Crystal  Symmetry  Method  Result
Ca3MgCdO5  Cm  DFT-HSE06  electron complexity factor (HSE06) 1; m$_{e}$* (HSE06, lightest direction) 0.36 m_e; maximum eigenvalue of the electron effective mass tensor at the HSE06 level 0.40 m_e; smallest HSE06-calculated vertical energy difference between the electron band and the next band near the CB edge 2.86 eV; assured electron Fermi-surface complexity factor N$_{v}$*K* at the HSE06 level 1; assured electron DOS mass m$_{de}$ calculated with the HSE06 hybrid functional 0.38 m_e
ordered Mg$_{0.8}$Zn$_{0.2}$O  Cmc2$_{1}$  DFT-HSE06  electron complexity factor (HSE06) 1; m$_{e}$* (HSE06, lightest direction) 0.35 m_e; maximum eigenvalue of the electron effective mass tensor at the HSE06 level 0.41 m_e; smallest HSE06-calculated vertical energy difference between the electron band and the next band near the CB edge 1.05 eV; assured electron Fermi-surface complexity factor N$_{v}$*K* at the HSE06 level 1; assured electron DOS mass m$_{de}$ calculated with the HSE06 hybrid functional 0.36 m_e
Sr$_{2}$AlPO$_{8}$H$_{4}$  I$\bar{4}$  DFT-HSE06  electron complexity factor (HSE06) 1; m$_{e}$* (HSE06, lightest direction) 0.46 m_e; maximum eigenvalue of the electron effective mass tensor at the HSE06 level 0.49 m_e; smallest HSE06-calculated vertical energy difference between the electron band and the next band near the CB edge 1.47 eV; assured electron Fermi-surface complexity factor N$_{v}$*K* at the HSE06 level 1; assured electron DOS mass m$_{de}$ calculated with the HSE06 hybrid functional 0.46 m_e
MoBi$_{2}$O$_{6}$  Pca2$_{1}$  DFT-HSE06  electron complexity factor (HSE06) 1.2; m$_{e}$* (HSE06, lightest direction) 0.86 m_e; maximum eigenvalue of the electron effective mass tensor at the HSE06 level 10.57 m_e; smallest HSE06-calculated vertical energy difference between the electron band and the next band near the CB edge 0.03 eV; assured electron Fermi-surface complexity factor N$_{v}$*K* at the HSE06 level 1.2; assured electron DOS mass m$_{de}$ calculated with the HSE06 hybrid functional 1.76 m_e
Bi2CdO4  I4/mmm  DFT-HSE06  electron complexity factor (HSE06) 1.2; m$_{e}$* (HSE06, lightest direction) 0.24 m_e; maximum eigenvalue of the electron effective mass tensor at the HSE06 level 0.90 m_e; smallest HSE06-calculated vertical energy difference between the electron band and the next band near the CB edge 2.72 eV; assured electron Fermi-surface complexity factor N$_{v}$*K* at the HSE06 level 1.2; assured electron DOS mass m$_{de}$ calculated with the HSE06 hybrid functional 0.36 m_e
SrC2  P3121  DFT-HSE06  electron complexity factor (HSE06) 3.6; m$_{e}$* (HSE06, lightest direction) 0.52 m_e; maximum eigenvalue of the electron effective mass tensor at the HSE06 level 0.72 m_e; smallest HSE06-calculated vertical energy difference between the electron band and the next band near the CB edge 1.05 eV; assured electron Fermi-surface complexity factor N$_{v}$*K* at the HSE06 level 3.6; assured electron DOS mass m$_{de}$ calculated with the HSE06 hybrid functional 1.35 m_e
ordered Cd$_{0.25}$Zn$_{0.75}$O  P3m1  DFT-HSE06  electron complexity factor (HSE06) 1; m$_{e}$* (HSE06, lightest direction) 0.23 m_e; maximum eigenvalue of the electron effective mass tensor at the HSE06 level 0.25 m_e; smallest HSE06-calculated vertical energy difference between the electron band and the next band near the CB edge 2.32 eV; assured electron Fermi-surface complexity factor N$_{v}$*K* at the HSE06 level 1; assured electron DOS mass m$_{de}$ calculated with the HSE06 hybrid functional 0.24 m_e
TiZr$_{3}$Ba$_{4}$O$_{12}$  P4/mmm  DFT-HSE06  electron complexity factor (HSE06) 2; m$_{e}$* (HSE06, lightest direction) 0.50 m_e; smallest HSE06-calculated vertical energy difference between the electron band and the next band near the CB edge 0.69 eV; assured electron Fermi-surface complexity factor N$_{v}$*K* at the HSE06 level 2; assured electron DOS mass m$_{de}$ calculated with the HSE06 hybrid functional 1.18 m_e; smallest HSE06 direct gap between the first and second conduction bands near the band edge (up to 5 eV) 0.69 eV
ZnMg$_{2}$O$_{3}$  I4/mmm  DFT-HSE06  electron complexity factor (HSE06) 1; m$_{e}$* (HSE06, lightest direction) 0.32 m_e; maximum eigenvalue of the electron effective mass tensor at the HSE06 level 0.33 m_e; assured electron Fermi-surface complexity factor N$_{v}$*K* at the HSE06 level 1; assured electron DOS mass m$_{de}$ calculated with the HSE06 hybrid functional 0.32 m_e; smallest HSE06 direct gap between the first and second conduction bands near the band edge (up to 5 eV) 4.54 eV
CdGeO3 ilmenite  R-3  DFT-HSE06  electron complexity factor (HSE06) 1; m$_{e}$* (HSE06, lightest direction) 0.24 m_e; maximum eigenvalue of the electron effective mass tensor at the HSE06 level 0.25 m_e; assured electron Fermi-surface complexity factor N$_{v}$*K* at the HSE06 level 1; assured electron DOS mass m$_{de}$ calculated with the HSE06 hybrid functional 0.24 m_e; smallest HSE06 direct gap between the first and second conduction bands near the band edge (up to 5 eV) 4.34 eV
Ga$_{4}$Sc$_{2}$O$_{9}$  C2/m  DFT-HSE06  electron complexity factor (HSE06) 1.1; m$_{e}$* (HSE06, lightest direction) 0.34 m_e; maximum eigenvalue of the electron effective mass tensor at the HSE06 level 1.45 m_e; smallest HSE06-calculated vertical energy difference between the electron band and the next band near the CB edge 1.02 eV; assured electron Fermi-surface complexity factor N$_{v}$*K* at the HSE06 level 1.1; assured electron DOS mass m$_{de}$ calculated with the HSE06 hybrid functional 0.50 m_e
SrHPO$_{4}$ (strontium hydrogen phosphate)  P$\bar{1}$  DFT-HSE06  electron complexity factor (HSE06) 1; m$_{e}$* (HSE06, lightest direction) 0.45 m_e; maximum eigenvalue of the electron effective mass tensor at the HSE06 level 0.50 m_e; smallest HSE06-calculated vertical energy difference between the electron band and the next band near the CB edge 1.09 eV; assured electron Fermi-surface complexity factor N$_{v}$*K* at the HSE06 level 1; assured electron DOS mass m$_{de}$ calculated with the HSE06 hybrid functional 0.47 m_e
Ca3CdO4  I4/mmm  DFT-HSE06  electron complexity factor (HSE06) 1; m$_{e}$* (HSE06, lightest direction) 0.34 m_e; maximum eigenvalue of the electron effective mass tensor at the HSE06 level 0.37 m_e; smallest HSE06-calculated vertical energy difference between the electron band and the next band near the CB edge 2.09 eV; assured electron Fermi-surface complexity factor N$_{v}$*K* at the HSE06 level 1; assured electron DOS mass m$_{de}$ calculated with the HSE06 hybrid functional 0.35 m_e
rock-salt magnesium oxide  -  DFT-HSE06  electron complexity factor (HSE06) 1; m$_{e}$* (HSE06, lightest direction) 0.36 m_e; maximum eigenvalue of the electron effective mass tensor at the HSE06 level 0.36 m_e; assured electron Fermi-surface complexity factor N$_{v}$*K* at the HSE06 level 1; assured electron DOS mass m$_{de}$ calculated with the HSE06 hybrid functional 0.36 m_e
Al$_{4}$Ge$_{3}$O$_{12}$  P2/m  DFT-HSE06  electron complexity factor (HSE06) 1; m$_{e}$* (HSE06, lightest direction) 0.31 m_e; maximum eigenvalue of the electron effective mass tensor at the HSE06 level 0.78 m_e; smallest HSE06-calculated vertical energy difference between the electron band and the next band near the CB edge 1.44 eV; assured electron Fermi-surface complexity factor N$_{v}$*K* at the HSE06 level 1; assured electron DOS mass m$_{de}$ calculated with the HSE06 hybrid functional 0.44 m_e
ZnGeO$_{3}$ (zinc metagermanate)  P3$_{1}$12  DFT-HSE06  electron complexity factor (HSE06) 1; m$_{e}$* (HSE06, lightest direction) 0.28 m_e; maximum eigenvalue of the electron effective mass tensor at the HSE06 level 0.29 m_e; smallest HSE06-calculated vertical energy difference between the electron band and the next band near the CB edge 1.12 eV; assured electron Fermi-surface complexity factor N$_{v}$*K* at the HSE06 level 1; assured electron DOS mass m$_{de}$ calculated with the HSE06 hybrid functional 0.28 m_e
GeO$_{5}$S  C2/c  DFT-HSE06  electron complexity factor (HSE06) 1; m$_{e}$* (HSE06, lightest direction) 0.52 m_e; maximum eigenvalue of the electron effective mass tensor at the HSE06 level 0.85 m_e; smallest HSE06-calculated vertical energy difference between the electron band and the next band near the CB edge 2.61 eV; assured electron Fermi-surface complexity factor N$_{v}$*K* at the HSE06 level 1; assured electron DOS mass m$_{de}$ calculated with the HSE06 hybrid functional 0.67 m_e
calcite-type indium borate  R$\bar{3}$c  DFT-HSE06  electron complexity factor (HSE06) 1; m$_{e}$* (HSE06, lightest direction) 0.40 m_e; maximum eigenvalue of the electron effective mass tensor at the HSE06 level 0.64 m_e; assured electron Fermi-surface complexity factor N$_{v}$*K* at the HSE06 level 1; assured electron DOS mass m$_{de}$ calculated with the HSE06 hybrid functional 0.46 m_e; smallest HSE06 direct gap between the first and second conduction bands near the band edge (up to 5 eV) 3.44 eV
WSiO$_{5}$  C2/c  DFT-HSE06  electron complexity factor (HSE06) 3.5; m$_{e}$* (HSE06, lightest direction) 0.58 m_e; maximum eigenvalue of the electron effective mass tensor at the HSE06 level 13.25 m_e; smallest HSE06-calculated vertical energy difference between the electron band and the next band near the CB edge 0.31 eV; assured electron Fermi-surface complexity factor N$_{v}$*K* at the HSE06 level 3.3; assured electron DOS mass m$_{de}$ calculated with the HSE06 hybrid functional 2.54 m_e
clinopyroxene magnesium metagermanate  -  DFT-HSE06  electron complexity factor (HSE06) 1; m$_{e}$* (HSE06, lightest direction) 0.37 m_e; maximum eigenvalue of the electron effective mass tensor at the HSE06 level 0.41 m_e; smallest HSE06-calculated vertical energy difference between the electron band and the next band near the CB edge 2.3 eV; assured electron Fermi-surface complexity factor N$_{v}$*K* at the HSE06 level 1; assured electron DOS mass m$_{de}$ calculated with the HSE06 hybrid functional 0.38 m_e
ZnSO$_{4}$ (zinc sulfate)  P2$_{1}$2$_{1}$2$_{1}$  DFT-HSE06  electron complexity factor (HSE06) 1; m$_{e}$* (HSE06, lightest direction) 0.46 m_e; maximum eigenvalue of the electron effective mass tensor at the HSE06 level 0.51 m_e; smallest HSE06-calculated vertical energy difference between the electron band and the next band near the CB edge 1.93 eV; assured electron Fermi-surface complexity factor N$_{v}$*K* at the HSE06 level 1; assured electron DOS mass m$_{de}$ calculated with the HSE06 hybrid functional 0.48 m_e
AuYO$_{2}$  R$\bar{3}$m  DFT-HSE06  electron complexity factor (HSE06) 4.3; m$_{e}$* (HSE06, lightest direction) 0.31 m_e; maximum eigenvalue of the electron effective mass tensor at the HSE06 level 0.91 m_e; smallest HSE06-calculated vertical energy difference between the electron band and the next band near the CB edge 2.11 eV; assured electron Fermi-surface complexity factor N$_{v}$*K* at the HSE06 level 4.3; assured electron DOS mass m$_{de}$ calculated with the HSE06 hybrid functional 1.05 m_e
PbAs$_{2}$O$_{6}$  P2$_{1}$/m  DFT-HSE06  electron complexity factor (HSE06) 1.3; m$_{e}$* (HSE06, lightest direction) 0.50 m_e; maximum eigenvalue of the electron effective mass tensor at the HSE06 level 2.00 m_e; smallest HSE06-calculated vertical energy difference between the electron band and the next band near the CB edge 0.00 eV; assured electron Fermi-surface complexity factor N$_{v}$*K* at the HSE06 level 1.3; assured electron DOS mass m$_{de}$ calculated with the HSE06 hybrid functional 0.78 m_e
CdGa$_{2}$O$_{4}$ (cadmium gallate)  R$\bar{3}$m  DFT-HSE06  electron complexity factor (HSE06) 1; m$_{e}$* (HSE06, lightest direction) 0.25 m_e; maximum eigenvalue of the electron effective mass tensor at the HSE06 level 0.27 m_e; smallest HSE06-calculated vertical energy difference between the electron band and the next band near the CB edge 2.95 eV; assured electron Fermi-surface complexity factor N$_{v}$*K* at the HSE06 level 1; assured electron DOS mass m$_{de}$ calculated with the HSE06 hybrid functional 0.26 m_e